{"formula": "[Rh(C6H5N3)(OH)(H2O)4]²⁺ dissolved in water", "case": "octahedral, singlet, ligand bound by 1 ring N, protonated at ring N; ligand, in any protonation state: benzotriazole", "xc": "B3LYP-D4/C-PCM with no outer waters", "rhodium–ring nitrogen bond length [Å]": 1.997, "d(Rh–OH) [Å]": 1.966, "shortest Rh–O(aqua) bond length [Å]": 2.051, "longest Rh–OH2 bond length [Å]": 2.131}